DFT results

Q: What does GGA-PBEsol give for Au2NbZr5 (No. 115)?
A: The atomic volume is 19.7 A^3/atom.

Task: estimate the GGA-PBEsol result for GaAlZnCu2 (No. 42).
Answer: atomic volume 14.3 A^3/atom

Q: What does r2SCAN+rVV10 give for Pt6CoFe (No. 225)?
A: The atomic volume is 14.4 A^3/atom.

Task: estimate the r²SCAN result for SrWGaO5 (C2/c).
Answer: atomic volume 13.4 A^3/atom

Task: estimate the PET-OMat-S (machine-learned potential) result for AlMn4Ti (No. 216).
Answer: atomic volume 12.4 A^3/atom

Task: estimate the SevenNet-0+D3(BJ) (machine-learned potential) result for HAlSeO5 (No. 15).
Answer: atomic volume 10.7 A^3/atom

Task: estimate the r2SCAN+D3(BJ) result for NbLuSr2O6 double perovskite.
Answer: atomic volume 13.6 A^3/atom

Task: estimate the PET-MAD-S 1.6+D3(BJ) (machine-learned potential) result for ordered ZrS0.5Se1.5 (No. 31).
Answer: atomic volume 25.1 A^3/atom

Q: What does rev-vdW-DF2 give for MoWSnSe5S (No. 8)?
A: The atomic volume is 22.2 A^3/atom.

Task: estimate the PET-OMat-S (machine-learned potential) result for In2MgSeSTe2 (No. 1).
Answer: atomic volume 32.5 A^3/atom

Q: What does GGA-PBEsol give for V2IrCo2 (P4/mbm)?
A: The atomic volume is 11.9 A^3/atom.

Task: estimate the PET-OMAD-S (machine-learned potential) result for AlIn3SbAs3 (No. 38).
Answer: atomic volume 28.4 A^3/atom

Q: What does HSE give for NaBaSrO6At (F-43m)?
A: The atomic volume is 14.8 A^3/atom.

Q: What does r²SCAN give for TiRuBi2O8 (Amm2)?
A: The atomic volume is 13.0 A^3/atom.

Task: estimate the r²SCAN result for YMg5Ba4 (No. 123).
Answer: atomic volume 38.4 A^3/atom

Q: What does PET-OMat-S (machine-learned potential) give for ordered Mg0.2Zn0.8Zr (No. 123)?
A: The atomic volume is 19.3 A^3/atom.

Task: estimate the r2SCAN+rVV10 result for Al6Ga4PdAgLi6 (No. 189).
Answer: atomic volume 15.5 A^3/atom

Task: estimate the PET-OMAD-S (machine-learned potential) result for SnRhTa4 (No. 97).
Answer: atomic volume 17.8 A^3/atom

Task: estimate the HSE result for Ag2SnSTe2 (Cmc21).
Answer: atomic volume 30.4 A^3/atom

Task: estimate the rigid-ion Morse (force field) result for Zn4Si3GeO12 (No. 146).
Answer: atomic volume 9.0 A^3/atom

Q: What does r²SCAN give for Ti3IrO (Cmcm)?
A: The atomic volume is 13.4 A^3/atom.

Task: estimate the WC result for Al2AgCuS2Te2 (No. 1).
Answer: atomic volume 23.6 A^3/atom

Task: estimate the SevenNet-l3i5 (machine-learned potential) result for Al6Cu2AgPt (No. 8).
Answer: atomic volume 16.1 A^3/atom

Q: What does GGA-PBEsol give for SnMn2F6 (No. 162)?
A: The atomic volume is 14.9 A^3/atom.